In (I4/mmm), +2% uniaxial strain along [001], other dimensions held by DFT (LDA) -> in-plane ρ_0 × λ (⊥ c) 7.808 10⁻¹⁶ Ω m², ρλ along the c-axis 7.516 10⁻¹⁶ Ω m²
α-Ti (P63/mmc) by vdW-DF-cx -> in-plane ρ_0 × λ (⊥ c) 12.39 10⁻¹⁶ Ω m², ρλ along the c-axis 10.04 10⁻¹⁶ Ω m²
intermetallic Y4AgGa (P4/mmm) by DFT (PBEsol) -> in-plane ρ_0 × λ (⊥ c) 11.72 10⁻¹⁶ Ω m², ρλ along the c-axis 37.04 10⁻¹⁶ Ω m², Poisson's ratio (Voigt–Reuss–Hill average) 0.284, polycrystalline longitudinal sound velocity 4.033 km/s, polycrystalline shear wave velocity 2.216 km/s, θ_D^el 249.4 K
ZrNi2Cu3 (P6/mmm), on the lattice of ZrNi2Zn3 by DFT (r2SCAN) -> in-plane ρ_0 × λ (⊥ c) 19.23 10⁻¹⁶ Ω m², ρλ along the c-axis 9.054 10⁻¹⁶ Ω m²
Ca2ZnPtN (calcium zinc platinum nitride) (P4/mmm) by DFT (PBEsol) -> in-plane ρ_0 × λ (⊥ c) 15.39 10⁻¹⁶ Ω m², ρλ along the c-axis 12.81 10⁻¹⁶ Ω m², Poisson's ratio (Voigt–Reuss–Hill average) 0.277, polycrystalline longitudinal sound velocity 4.566 km/s, polycrystalline shear wave velocity 2.536 km/s, θ_D^el 323.0 K
Ag2SnSb (silver tin antimonide) (R-3m) by DFT (r2SCAN) (remark: doubtful: it relaxed to a cell whose proportions differ from the given one's by over 8%) -> in-plane ρ_0 × λ (⊥ c) 11.40 10⁻¹⁶ Ω m², ρλ along the c-axis 8.208 10⁻¹⁶ Ω m²
BaRuCuGe2 (I-4m2) by DFT (PBEsol) -> in-plane ρ_0 × λ (⊥ c) 14.10 10⁻¹⁶ Ω m², ρλ along the c-axis 39.91 10⁻¹⁶ Ω m², Poisson's ratio (Voigt–Reuss–Hill average) 0.296, polycrystalline longitudinal sound velocity 3.852 km/s, polycrystalline shear wave velocity 2.074 km/s, θ_D^el 251.9 K
intermetallic Cu2GaAl3 (P-4m2) by DFT (PBEsol) -> in-plane ρ_0 × λ (⊥ c) 9.118 10⁻¹⁶ Ω m², ρλ along the c-axis 9.712 10⁻¹⁶ Ω m², Poisson's ratio (Voigt–Reuss–Hill average) 0.264, polycrystalline longitudinal sound velocity 6.035 km/s, polycrystalline shear wave velocity 3.419 km/s, θ_D^el 453.1 K
intermetallic CaZn2Al2 (P4/mmm) by DFT (PBEsol) -> in-plane ρ_0 × λ (⊥ c) 11.78 10⁻¹⁶ Ω m², ρλ along the c-axis 15.98 10⁻¹⁶ Ω m², Poisson's ratio (Voigt–Reuss–Hill average) 0.219, polycrystalline longitudinal sound velocity 5.729 km/s, polycrystalline shear wave velocity 3.435 km/s, θ_D^el 426.1 K
TiCu2Sb (P4/mmm) by DFT (r2SCAN) -> in-plane ρ_0 × λ (⊥ c) 11.72 10⁻¹⁶ Ω m², ρλ along the c-axis 20.52 10⁻¹⁶ Ω m²
intermetallic SrCa2LaIr (P4/mmm) by DFT (PBEsol) -> in-plane ρ_0 × λ (⊥ c) 23.52 10⁻¹⁶ Ω m², ρλ along the c-axis 21.72 10⁻¹⁶ Ω m², Poisson's ratio (Voigt–Reuss–Hill average) 0.276, polycrystalline longitudinal sound velocity 3.673 km/s, polycrystalline shear wave velocity 2.043 km/s, θ_D^el 206.0 K
intermetallic Hf2NbAl (P4/mmm) by DFT (r2SCAN) -> in-plane ρ_0 × λ (⊥ c) 12.31 10⁻¹⁶ Ω m², ρλ along the c-axis 7.699 10⁻¹⁶ Ω m²